Computed values

compound  space group  case  functional  remark  result
V10Ru  C2/m  -  r2SCAN+rVV10  -  DOS within ~0.4 eV of E_F 1.231 states/eV per atom
Ir3Cd7  Im-3m  -  r²SCAN  -  DOS within ~0.4 eV of E_F 0.470 states/eV per atom
Ga3Y  I4/mmm  -  r²SCAN  -  DOS within ~0.4 eV of E_F 0.458 states/eV per atom
Sn3AlSc12  P4/mmm  -  r²SCAN  -  DOS within ~0.4 eV of E_F 1.487 states/eV per atom
NiCo3Fe12  Pm-3m  -  PBEsol  -  DOS within ~0.4 eV of E_F 0.829 states/eV per atom; spin polarization near E_F -11.66 %; largest local magnetic moment (spin contribution) 2.613 μB
Bi2SbS4  Imma  ε_[100] = -2%, uniaxial  BEEF-vdW  -  DOS within ~0.4 eV of E_F 0.319 states/eV per atom
Ni4Ca7Sr  P1  +1.5% (100) biaxial strain  r2SCAN+rVV10  -  DOS within ~0.4 eV of E_F 0.795 states/eV per atom
Cu2Ni2TeO6  C2/m  -  r²SCAN  -  DOS within ~0.4 eV of E_F 0.197 states/eV per atom; spin polarization near E_F 50.90 %; largest local magnetic moment (spin contribution) 1.592 μB
Al2Ni2TaGe  I4/mmm  -  r²SCAN  -  DOS within ~0.4 eV of E_F 0.297 states/eV per atom
Zn2SbNi3O8  R-3m  -  PBEsol  not the ground state  DOS within ~0.4 eV of E_F 0.238 states/eV per atom; spin polarization near E_F 80.47 %; Hill shear modulus 62.96 GPa; E_Hill 168.6 GPa; elastic constant C11 255.6 GPa; elastic constant C12 138.2 GPa
In2Pd12ZrHf  I4/mmm  -  HSE06  -  DOS within ~0.4 eV of E_F 0.197 states/eV per atom
Pt3NbS4Se4  P3m1  1 GPa  rev-vdW-DF2  -  DOS within ~0.4 eV of E_F 0.329 states/eV per atom
low-temperature orthorhombic lanthanum cuprate  -  -  vdW-DF3-opt2  -  DOS within ~0.4 eV of E_F 0.149 states/eV per atom
Zr2V2Se7Te  Pm  -  rev-vdW-DF2  -  DOS within ~0.4 eV of E_F 0.555 states/eV per atom; spin polarization near E_F 57.86 %; largest local magnetic moment (spin contribution) 1.257 μB
Al2CuCoRu2Ti2  P-4m2  P-4m2 chemical order, 100% hetero-pairs  PBEsol  -  DOS within ~0.4 eV of E_F 0.568 states/eV per atom
Ni3Co3Fe  P63/m  -1.2% (0001) biaxial strain  PBEsol  -  DOS within ~0.4 eV of E_F 0.808 states/eV per atom; spin polarization near E_F -47.26 %; largest local magnetic moment (spin contribution) 2.581 μB; elastic strain energy 5.026 meV per atom; ⟨σ_∥⟩ (tension positive) -6.363 GPa
SnCo4Nb8Sb3  Cm  biaxially strained by -3.6% in the (100) plane, cell otherwise fixed  r2SCAN+SOC  -  DOS within ~0.4 eV of E_F 0.810 states/eV per atom
CuLiNaF6  P312  -  PBEsol  -  DOS within ~0.4 eV of E_F 0.350 states/eV per atom; spin polarization near E_F 76.53 %; largest local magnetic moment (spin contribution) 0.496 μB
Ir6Cu3AlIn2  C2/m  -  PBEsol  -  DOS within ~0.4 eV of E_F 0.958 states/eV per atom; Hill shear modulus 69.38 GPa; E_Hill 188.8 GPa; Voigt-Reuss-Hill Poisson ratio ν_VRH 0.361; speed of sound (longitudinal, polycrystalline) 4.529 km/s; S-wave velocity of the polycrystalline material 2.114 km/s
TaMg3O4  Cmmm  keeping the Mg3VO4 lattice  revTPSS  -  DOS within ~0.4 eV of E_F 0.301 states/eV per atom
Pt2V2Se5Te3  P3m1  keeping the Ta2Pt2Se5Te3 lattice  r2SCAN+rVV10  doubtful: the average over energy may be far from the value at the Fermi level itself, and can even change the other way  DOS within ~0.4 eV of E_F 0.431 states/eV per atom
HfTa2Rh3Zn6  Cmm2  -  HSE06  -  DOS within ~0.4 eV of E_F 0.336 states/eV per atom
TaSr6Se8  Fm-3m  -  PBEsol  -  DOS within ~0.4 eV of E_F 0.441 states/eV per atom
Cu4W3NbTi4  P-1  -  PBEsol  -  DOS within ~0.4 eV of E_F 0.665 states/eV per atom
AlPd3PtIr3  C2/c  -  PBEsol  -  DOS within ~0.4 eV of E_F 0.997 states/eV per atom; Hill shear modulus 109.6 GPa; E_Hill 289.6 GPa; Voigt-Reuss-Hill Poisson ratio ν_VRH 0.321; speed of sound (longitudinal, polycrystalline) 5.046 km/s; S-wave velocity of the polycrystalline material 2.592 km/s
Pt3Ge  I4/mcm  at 9 GPa  MS-B86bl  doubtful: the average over energy may be far from the value at the Fermi level itself, and can even change the other way  DOS within ~0.4 eV of E_F 0.344 states/eV per atom
Sn2V2S3Se5  P3m1  treated as non-magnetic  rev-vdW-DF2  -  DOS within ~0.4 eV of E_F 0.611 states/eV per atom; energy difference E − E_FM (reference initialized as FM) 131.7 meV per V atom
Pt3Fe8Mn  Pmmm  -  WC  not the ground state  DOS within ~0.4 eV of E_F 1.418 states/eV per atom; spin polarization near E_F -9.21 %; largest local magnetic moment (spin contribution) 2.546 μB
La2Ni17  R-3m  -  r²SCAN  -  DOS within ~0.4 eV of E_F 1.060 states/eV per atom; spin polarization near E_F -66.39 %; largest local magnetic moment (spin contribution) 0.566 μB
Zn4AuAgPd6  I4/mmm  -  PBEsol  -  DOS within ~0.4 eV of E_F 0.242 states/eV per atom
Zr2Hf2C2SeS  P-6m2  P-6m2 chemical order, 37% hetero-pairs  r²SCAN  -  DOS within ~0.4 eV of E_F 0.207 states/eV per atom; total energy with respect to the P-6m2 configuration with 32% unlike-atom pairs 0.779 meV per atom
CoPd7B4  Amm2  -  v2-sregTM  -  DOS within ~0.4 eV of E_F 0.494 states/eV per atom; spin polarization near E_F -16.09 %; largest local magnetic moment (spin contribution) 0.987 μB